DFT-PBE gives scheelite-type ZnCaF₄ an energy of formation of -3.10 eV/atom.
optB86b-vdW gives rhombohedral AlO₂H [R3m, rhombohedral] an energy of formation of -2.42 eV/atom. Experiment gives AlO2H (boehmite, Cmcm) a formation enthalpy of -2.558 eV/atom (298 K).
r²SCAN+U gives tetragonal VMgO₂ [I4₁/amd, tetragonal] an energy of formation of -2.58 eV/atom.
DFT (r2SCAN) predicts that hexagonal Pb₃NiMg₂Sc₃ [P6₃/mcm, hexagonal] has an energy of formation of -0.36 eV/atom.
DFT (r2SCAN) predicts that trigonal CuBaNa [P3̄m1, trigonal] has an energy of formation of 0.00 eV/atom.
DFT (r2SCAN) predicts that triclinic HfLu₂O₅ [P1̄, triclinic] has an energy of formation of -3.82 eV/atom.
r²SCAN+rVV10 predicts that InTiCl3 [Pnma] has an energy of formation of -1.51 eV/atom.
DFT (r2SCAN) predicts that ZnCo3O4 [Pmn21] has an energy of formation of -1.23 eV/atom.
r²SCAN+rVV10 gives orthorhombic Bi₂InNaK₂ [Pmc2₁, orthorhombic] an energy of formation of -0.51 eV/atom.
r²SCAN+U+rVV10 gives orthorhombic CrRaFrF₅ [Pmmm, orthorhombic] an energy of formation of -3.23 eV/atom.
DFT (r2SCAN) gives monoclinic Sc₅Rb₄S₁₀ [C2/m, monoclinic] an energy of formation of -1.94 eV/atom.
DFT (r2SCAN) predicts that monoclinic OsCu₂Na₃O₆ [C2/m, monoclinic] has an energy of formation of -1.30 eV/atom.